Computed values

MACE-MPA-0 (machine-learned potential) gives Ga3B4P7 (I-4m2) (at 1.5 GPa) an atomic volume of 15 Å³ per atom.